At the DFT (PBE) level, Mo_Hf in rhombohedral HfZrCN (space group #160) (1 of 7 replaced) shows a near-Fermi-level density of states (DOS, window half-width ≈ 0.4 eV) of 0.233 states/eV per atom.